{"compound": "rhombohedral hafnium tantalum carbide (Hf2Ta3C5)", "space_group": "R-3m", "system": "under biaxial strain of -1% in the (0001) plane", "method": "SevenNet-l3i5 (machine-learned potential)", "energy relative to the unstrained structure [meV/atom]": 3.706, "half-trace of the in-plane stress tensor (compression negative) [GPa]": -5.113}
{"compound": "rhombohedral scandium gallium bismuth oxide (ScGaBi2O6)", "space_group": "R3", "system": "+1.6% axial strain in the [11-20] direction", "method": "CHGNet 0.3.0 (machine-learned potential)", "energy relative to the unstrained structure [meV/atom]": 0.909, "axial stress under uniaxial loading (tensile positive) [GPa]": 1.397}
{"compound": "Mo2SeS3", "system": "2D sheet, -1.6% in-plane biaxial strain", "method": "LDA", "energy relative to the unstrained structure [meV/atom]": 8.739, "average in-plane stress (tensile positive) [N/m]": -2.938}
{"compound": "orthorhombic cobalt germanide (Co2Ge)", "space_group": "Pnma", "system": "under biaxial strain of +2% in the (010) plane", "method": "PBEsol", "remark": "doubtful", "energy relative to the unstrained structure [meV/atom]": 8.456}